Calculated properties

* CoAl contact on AlP(001): r2SCAN with HSE06 band edges (remark: this method failed a lab check: a barrier's change between two contacts on one III–V crystal; this method failed a lab check: a barrier's change between two nitrides or other such compounds on Si or Ge) electron barrier 0.731 eV, hole barrier 1.53 eV
* Fe3Si(110) contact on SiGe(110): r2SCAN+rVV10 with HSE06 band edges (remark: this method failed a lab check: a barrier's change between two metals on one substrate) electron barrier 0.493 eV, hole barrier 0.515 eV
* P-3m1 NiTe2(0001) on Pmc21 AlInN2(110) [wurtzite (10-10)]: r2SCAN+rVV10 with HSE06 band edges (remark: this method failed a lab check: a barrier's change between two metals on one substrate) electron barrier 0.644 eV, hole barrier 1.87 eV
* Im-3m Nb(110) on I41/amd ThSiO4(110): r2SCAN+rVV10 with HSE06 band edges (remark: this method failed a lab check: a barrier's change between two metals on one substrate) electron barrier 1.82 eV, hole barrier 4.98 eV
* Mo2C(010) contact on MgCN2(01-12): r2SCAN+rVV10 with HSE06 band edges (remark: this method failed a lab check: a barrier's change between two metals on one substrate) electron barrier 1.98 eV, hole barrier 3.05 eV
* Fd-3m NdPt2(110) on R-3c LaAlO3(10-14): r2SCAN+rVV10 with HSE06 band edges (remark: this method failed a lab check: a barrier's change between two metals on one substrate; 4f levels left out) electron barrier 2.37 eV, hole barrier 2.88 eV
* I4/mmm Pt2Si(100) on Ima2 Sr2In2O5(100): r2SCAN+rVV10 with HSE06 band edges (remark: this method failed a lab check: a barrier's change between two metals on one substrate) electron barrier 0.987 eV, hole barrier 1.31 eV
* Sr-ended SrHfO3(010) (orthorhombic perovskite type)/Ni(111) interface: r2SCAN+rVV10 with HSE06 band edges electron barrier 2.61 eV
* Rh2Ge contact on BAs(001): r2SCAN with HSE06 band edges (remark: this method failed a lab check: a barrier's change between two contacts on one III–V crystal; this method failed a lab check: a barrier's change between two nitrides or other such compounds on Si or Ge) electron barrier 1.53 eV, hole barrier 0.233 eV
* 1L PdSe2/Cr(100): r2SCAN+rVV10 with HSE06 band edges (remark: the sheet didn't stay whole; this method failed a lab check: a barrier's change between two contacts, against spectra) electron barrier 1.39 eV, hole barrier 0.851 eV
* Y2O3(110) (bixbyite type)/V(110) interface: r2SCAN+rVV10 with HSE06 band edges electron barrier 1.41 eV
* Pm-3m PrHg(110) on F-43m BeTe(110): r2SCAN+rVV10 with HSE06 band edges (remark: this method failed a lab check: a barrier's change between two metals on one substrate; 4f levels left out) electron barrier 1.08 eV, hole barrier 1.31 eV